Q: What does PBE0-D3(BJ) on r2SCAN+rVV10 geometries give for the reaction Ca-O + HF → Ca-F + H-O of one molecule with one Ca-O bond in vitreous CaMgSi2O6 (at one 2.45 Å bond picked for a low product, with the attacked Ca bonded to 5 O, and the leaving O to 1 Si, 1 Mg and 1 Ca at angles of 98° and 137° to the bond) (remark: a learned potential made the glass; the molecule falls apart with no barrier)?
A: The theoretical band gap E_g of the simulation cell (Γ point, product) is 6.52 eV.